Within RPBE ΔSCF on r2SCAN+rVV10 geometries, an F atom (bonded to C, and to Ru of the surface) of intact adsorbed CF2 on clean Ru(0001) surface (adsorption density 0.99 nm⁻²) (remark: its lab check passed, but had no case like this) is found to have a core-level F 1s binding energy (from the Fermi level, calibrated to one measured line) of 685.07 eV.
An F atom (in C4F6; bonded to C; F-C 1.31 Å; one of 3 alike) of reacted hexafluorobutadiene (turned into C5H3F6 (with CH3 from the slab, on Si)) on (101) face of alpha-cristobalite SiO2 with 2.4 O-bound trimethylsilyl groups and 2.4 OH groups per square nanometre (adsorption density 0.61 nm⁻²) was studied in PBEsol ΔSCF on r2SCAN+rVV10 geometries (remark: its lab check passed, but had no case like this; one of several forms of this termination; other products may be lower), where its core-level F 1s binding energy (from the vacuum level of the adsorbate-free surface, calibrated to one measured line) equals 693.03 eV.
An F atom (bonded to Sn; accepting 2 H bonds from O; one of 2 alike) of intact adsorbed SnF4 on hydroxyl-terminated α-Al2O3(0001) at a bridging OH coverage of 15.3 nm⁻² (adsorption density 0.73 nm⁻²) was studied in r2SCAN ΔSCF on r2SCAN+rVV10 geometries (remark: its lab check passed, but had no case like this; at best metastable, as a reacted form is lower; a bond of the surface opens), where its core-level F 1s binding energy (from the vacuum level of the adsorbate-free surface, calibrated to one measured line) equals 688.42 eV.
Within HSE06 ΔSCF on r2SCAN+rVV10 geometries, an F atom (bonded to W; F-W 1.87 Å) of intact adsorbed WF6 on bare, unpassivated (10-10) AlN (adsorption density 1.08 nm⁻²) (remark: its lab check passed, but had no case like this; partly dissociated, with a bond stretched by over 18%; at best metastable, as a reacted form is lower; less sure, as electrons probably drifted into a level that the hole pulls down) is found to have a core-level F 1s binding energy (from the vacuum level of the adsorbate-free surface, calibrated to one measured line) of 689.99 eV.